First-principles data

Task: estimate the r²SCAN result for a Ge dangling bond bonded to two Si atoms and one Ge atom near the interface between SiO2 and fully relaxed Si0.25Ge0.75(001) (0.9 Å into the Si0.25Ge0.75 from interface 1, total charge 0, reaction: Ge-H + H2O → Ge-OH + H2) (remark: one path at one site in one model; an end point may not be fully relaxed; the reactants have a lower arrangement; the products have a lower arrangement; not checked against measurements).
Answer: reaction energy, ΔE 0.84 eV

Q: What does r²SCAN+rVV10 give for an O vacancy near the interface of Si4O5N2 on Si(001) (0.8 Å into the amorphous Si4O5N2 from interface 1, total charge 0, reaction: among the atoms of Si-Si + HF, a step that breaks F-H and forms Si-F and Si-H) (remark: one path at one site in one model; an end point may not be fully relaxed; may include a change elsewhere in the stack; the path dips below its end; the products have a lower arrangement; not checked against measurements)?
A: The reaction energy, ΔE is -2.89 eV.

Q: What does HSE06 give for a Ge dangling bond bonded to two Si atoms and one Ge atom near the interface between SiO2 and fully relaxed Si0.5Ge0.5(001) (0.5 Å into the Si0.5Ge0.5 from interface 2, total charge 0, reaction: Ge• + HCl → Ge-Cl + H) (remark: one path at one site in one model; the released atom ends up bonded, not free; not checked against measurements)?
A: The reaction energy, ΔE is -0.62 eV.

Task: estimate the HISS result for an As• site back-bonded to two Ga and one As, near the interface of Al2O3 grown on As-terminated GaAs(001) (1.2 Å into the GaAs from interface 1, the upper As-terminated (001) face of GaAs against Al2O3, total charge 0, reaction: As• + HF → As-F + H) (remark: one path at one site in one model; the dangling bond's spin starts on another atom; the released atom ends up bonded, not free; an end point may not be fully relaxed; the path dips below its start; the path dips below its end; not checked against measurements).
Answer: reaction energy, ΔE 1.10 eV

Q: What does r²SCAN+rVV10 give for an ordinary Hf-O bond near the o-phase Hf0.5Zr0.5O2(100)/a-Al2O3 interface (0.0 Å into the amorphous Al2O3 from interface 1, total charge 0, reaction: among the atoms of Hf-O + H2O, a step that breaks Al-O, Al-O, Al-O and O-H and forms Zr-O, Hf-O, Al-O, Al-O, Al-O and O-H) (remark: one path at one site in one model; not checked against measurements)?
A: The reaction energy, ΔE is 0.09 eV.

Task: estimate the r²SCAN result for dangling bond on a germanium atom with two Ge and one O nearest neighbors, in the vicinity of the Al2O3/Ge(001) interface (0.3 Å into the Ge from interface 2, the lower (001) face of Ge against Al2O3, total charge 0, reaction: Ge-H + HF → Ge-F + H2) (remark: one path at one site in one model; the reactants have a lower arrangement; the products have a lower arrangement; not checked against measurements).
Answer: reaction energy, ΔE 0.65 eV

Task: estimate the r²SCAN+rVV10 result for an O vacancy near the interface of HfO2/SiO2 on Si0.75Ge0.25(001) strained to Si (2.6 Å into the amorphous SiO2 from interface 1, the upper (001) face of Si0.75Ge0.25 against SiO2, total charge 0, reaction: among the atoms of Si-Si + a free H atom, a step that breaks Si-H and forms Si-Si and Si-H) (remark: one path at one site in one model; the start was held apart, and is no minimum; not checked against measurements).
Answer: reaction energy, ΔE -2.07 eV

Q: What does r²SCAN give for a Si DB backed by three Si atoms near the Si(001)/HfO2 interface (0.7 Å into the Si from interface 2, the lower (001) face of Si against HfO2, total charge 0, reaction: Si• + H2S → Si-SH + H) (remark: one path at one site in one model; the released atom ends up bonded, not free; the reactants have a lower arrangement; not checked against measurements)?
A: The reaction energy, ΔE is -0.78 eV.

Task: estimate the r²SCAN+rVV10 result for an As dangling-bond centre with one As, one Ga and one In neighbour near the interface of Al2O3 and As-terminated In0.5Ga0.5As(001) (1.4 Å into the In0.5Ga0.5As from interface 2, the lower As-terminated (001) face of In0.5Ga0.5As against Al2O3, total charge 0, reaction: As-F + H2O → As-OH + HF) (remark: one path at one site in one model; the end was held apart, and is no minimum; the path dips below its end; the end differs between HSE06 and r2SCAN; not checked against measurements).
Answer: reaction energy, ΔE 1.10 eV

Q: What does HISS give for a Ga dangling bond (backed by three N) near the interface of SiO2 on the polar faces of GaN (0.7 Å into the GaN from interface 1, the Ga face, (0001), of GaN against SiO2, total charge 0, reaction: among the atoms of Ga-Cl + H2O, a step that breaks Ga-O, Ga-O and Ga-Cl and forms Ga-Cl, Ga-O and Ga-O) (remark: one path at one site in one model; not checked against measurements)?
A: The reaction energy, ΔE is -0.42 eV.

Task: estimate the r²SCAN result for a regular Si-N bond close to the interface between nitrided SiO2 and polar-face 4H-SiC (1.2 Å into the 4H-SiC from interface 2, the C face, (000-1), of 4H-SiC against nitrided SiO2, total charge 0, reaction: among the atoms of Si-N + H2O, a step that breaks O-H and forms N-H and Si-O) (remark: one path at one site in one model; not checked against measurements).
Answer: reaction energy, ΔE 0.14 eV

Q: What does HSE06 give for dangling bond on a germanium atom with two Ge and one O nearest neighbors, in the vicinity of the HfO2/Ge(001) interface (0.4 Å into the Ge from interface 2, the lower (001) face of Ge against HfO2, total charge 0, reaction: Ge-H + H2O → Ge-OH + H2) (remark: one path at one site in one model; an end point may not be fully relaxed; may include a change elsewhere in the stack; the path dips below its start; not checked against measurements)?
A: The reaction energy, ΔE is -0.09 eV.